First-principles data

We ran DFT-HSE06 on the K_i–Mg_Si center in quartz (silicon(IV) oxide) (P3_221) (global-minimum configuration found for each charge state) (remark: depends on the cell's size; not checked against measurements) and found that its pressure coefficient of the transition level's height above the valence band (0/-1) is 48 meV/GPa and its pressure coefficient of the transition level's depth below the conduction band (0/-1) is 57 meV/GPa.